Compound & Case & Method & Remark & Result \\
\hline
Mo adatom (single) on Mo(110), top layer Mo_3Ru in composition & - & r²SCAN+rVV10 & this method missed its lab check on metal adatoms; the added element's arrangement is assumed & E$_{ad}$, free-atom reference (negative for exothermic adsorption) -4.988 eV \\
reaction NiCp(NO)* → Ni(Cp)* + NO* on Ni(111) & - & harmonic transition-state theory on RPBE//rev-vdW-DF2 & - & log10 k$_f$(200 °C) in s⁻¹ 9.6; log10 k$_f$(300 °C) in s⁻¹ 10.3; log10 k$_f$(400 °C) in s⁻¹ 10.8; log10 of the reverse rate coefficient in s⁻¹ per surface site at 300 °C, for unit coverages of the reacting species 5.0; log10 of the fraction of gas-phase collisions with the surface that lead to reaction at 300 °C -2.4 \\
one Ni atom on free-standing monolayer 1H-MoSe2 with a vacancy of one Mo and all its six Se neighbours & where it lands, in a periodic sheet of 74 atoms & HSE06+rVV10 on r²SCAN+rVV10 geometries & - & HOMO energy relative to the vacuum level on the atom's side -5.66 eV; E$_{LUMO}$ vs. vacuum level on the side with the atom -4.72 eV \\
Sn on Se's site in free-standing monolayer SnSe (puckered) & - & HSE06 & - & charge state with the lowest formation energy at midgap E$_F$ 0.00 e; stable charge state, max. 2 e; lowest thermodynamically stable charge state -2 e \\